DFT results

| Compound | System | Theory | Remark | Result |
|---|---|---|---|---|
| otherwise H-covered Si(001) with a (2×1) reconstruction | reaction Si2H6(g) → Si2H5* + H* (dissociative adsorption) at the two atoms of one dimer (bare Si and bare Si), slab model with a 2.36 nm² lateral cell | transition-state theory on RPBE//r2SCAN+rVV10 | r2SCAN+rVV10 missed its lab check on barriers | log10(rate/s⁻¹) per free site from the gas at 1 Torr, 400 °C -1.3; log10(rate/s⁻¹) per free site from the gas at 1 Torr, 600 °C -0.6; log10(rate/s⁻¹) per free site from the gas at 1 Torr, 800 °C -0.1; log10(rate/s⁻¹) per free site from the gas at 1 Torr, 1000 °C 0.2 |
| amorphous SiO2 with 4.1 Si-CH3 per nm² | etch step (*O)3Si(CH3) + HF(g) → (*O)2SiF(CH3) + *OH (HF breaking the Si-O back bond), at the Si that starts bonded to O at 1.61, O at 1.64, O at 1.66 and C at 1.84 Å, whose 1.66 Å bond breaks, 1.45 nm² cell | transition-state theory on HSE06-D3(BJ)//r2SCAN+rVV10 with a CCSD(T) cluster correction | r2SCAN+rVV10 missed its lab check on barriers; may include the release of crowding strain; one patch of a glass that a learned potential made; one site of one small amorphous model | log10(r/s⁻¹) for barrier crossing per vacant site from the gas at 1 Torr and 25 °C -14.8; log10(r/s⁻¹) for barrier crossing per vacant site from the gas at 1 Torr and 250 °C -7.3; log10(r/s⁻¹) for barrier crossing per vacant site from the gas at 1 Torr and 600 °C -3.3; log10 of the forward rate constant (s⁻¹) at 25 °C, starting from the adsorbed reactant -10.8; log10 of the forward rate constant (s⁻¹) at 250 °C, starting from the adsorbed reactant -1.1; log10 of the forward rate constant (s⁻¹) at 600 °C, starting from the adsorbed reactant 4.1 |